DFT results

Sc6Te2Se in P-62m | DFT (r2SCAN) | net magnetic moment: 0.00 μB per atom
Na2CdCl4 in Pbam | DFT (r2SCAN) | net magnetic moment: 0.00 μB per atom
Fe6Ga2B in P-3m1 | DFT (r2SCAN) | net magnetic moment: 1.59 μB per atom
YV2Ga4 in I4/mmm | DFT (r2SCAN) | net magnetic moment: 0.00 μB per atom
Tl2BiSbTe4 in P2/m | r2SCAN+rVV10 | net magnetic moment: 0.00 μB per atom
TlGaTe2 in I4/mcm | DFT (r2SCAN) | net magnetic moment: 0.00 μB per atom
NdFe4Al8 in I4/mmm | DFT (r2SCAN) (remark: 4f moments left out; the magnetic order is undecided) | net magnetic moment: 0.57 μB per atom
RbLiFe2Si4O12 in C2 | r2SCAN+U | net magnetic moment: 0.00 μB per atom
Ba8Y4CuMo3O24 in I4/m | hybrid DFT (HSE06) | net magnetic moment: 0.00 μB per atom
Mn3V2Si3O12 garnet | r2SCAN+U (remark: the magnetic order is undecided) | net magnetic moment: 0.95 μB per atom
Ti2NbZn in P4/mmm | DFT (r2SCAN) | net magnetic moment: 0.00 μB per atom
0D Cs3Sb2I9 | DFT (r2SCAN) | net magnetic moment: 0.00 μB per atom
BaSF in C2/m | DFT (r2SCAN) | net magnetic moment: 0.00 μB per atom
Gd2Ni(SO4)2(TeO3)2 in P-1 | r2SCAN+U (remark: the magnetic order is undecided) | net magnetic moment: 0.76 μB per atom
Os3Rh in P-6m2 | DFT (r2SCAN) | net magnetic moment: 0.00 μB per atom
YMn4B4 in P2/c | DFT (r2SCAN) | net magnetic moment: 0.00 μB per atom